DFT results

Ta5Mn in Cmmm was studied in DFT (r2SCAN) (remark: doubtful: a missing or small moment may come from starting with too little spin, or none), where its formation energy equals 0.05 eV/atom.

RuSn4P4 in P1 was studied in hybrid DFT (HSE06), where its formation energy equals -0.21 eV/atom.

Within DFT (r2SCAN), Ba2PdAu6Si in R-3m is found to have a formation energy of -0.58 eV/atom.

Within SevenNet-0 (machine-learned potential), Sr2Pd2Au2As2BiSb in Imma is found to have a formation energy of -0.59 eV/atom.

NiCo3Ti2SiGe3 in P1 was studied in PET-OMat-S (machine-learned potential), where its formation energy equals -0.37 eV/atom.

Within DFT-LDA, MoNb4Ta3 in Im-3m (remark: doubtful: it includes the strain energy of another functional's geometry) is found to have a formation energy of 0.00 eV/atom.

Y4Ni2SiGe3 in Cm was studied in OFR2 (remark: doubtful: it includes the strain energy of another functional's geometry), where its formation energy equals -0.87 eV/atom.

Within hybrid DFT (HSE06), K2PbSnGeSe4 in Cm is found to have a formation energy of -0.73 eV/atom.